{"compound": "uncovered W(100) substrate", "system": "one impact of a neutral 15 eV He atom, incident along the normal, on a line that passes 1.46 Å from W at the top and 1.59 Å from W at the top, slab at 0 K", "method": "r²SCAN molecular dynamics", "remark": "not checked against measurements; one trajectory, not a mean", "reflected He kinetic energy [eV]": 7.48, "final-to-initial energy ratio of scattered He [%]": 49.9, "final polar angle of the scattered He atom relative to the surface normal [degrees]": 18, "angular deflection of the scattered helium from its initial direction [degrees]": 162}
{"compound": "clean Si(100)-p(2×2) with buckled dimers", "system": "one impact of a neutral 12 eV He atom, incident along the normal, on a line that passes 1.79 Å from Si at the top and 0.84 Å from Si 1.4 Å below the top, slab at 0 K", "method": "r²SCAN molecular dynamics", "remark": "not checked against measurements; one trajectory, not a mean", "reflected He kinetic energy [eV]": 8.73, "final-to-initial energy ratio of scattered He [%]": 72.7, "final polar angle of the scattered He atom relative to the surface normal [degrees]": 24, "angular deflection of the scattered helium from its initial direction [degrees]": 156}